Calculated properties

When the S–Al complex (SC–AlC) in cubic diamond (C) (charge 0, spin 1/2, about Cs symmetry, nucleus: C with 4 C at 1.53 to 1.55 Å, 3.02 Å from the atom with the most spin, mean of 2 alike) is calculated with HSE06, the isotropic ¹³C hyperfine coupling constant is 14.3 MHz, the b(¹³C) (where A∥ = a + 2b) is 0.67 MHz, the net unpaired spin inside the atomic Voronoi polyhedron is 0.005 electrons, the s-orbital spin population in the atom's PAW sphere is 0.002 electrons and the integrated p spin density inside the atomic PAW sphere is 0.001 electrons.

When P on C's site next to Sc on Si's site in 4H-SiC in P63mc (4H polytype, charge +1, spin 1/2, on the quasi-cubic site of C and the quasi-cubic site of Si, about Cs symmetry, nucleus: C with 3 Si at 1.86 to 1.91 Å and 1 Sc at 2.14 Å, with the most spin) is calculated with PBEsol on HSE06 geometries, the isotropic ¹³C hyperfine coupling constant is 37.1 MHz, the b(¹³C) (where A∥ = a + 2b) is 34.0 MHz and the net unpaired spin inside the atomic Voronoi polyhedron is 0.361 electrons.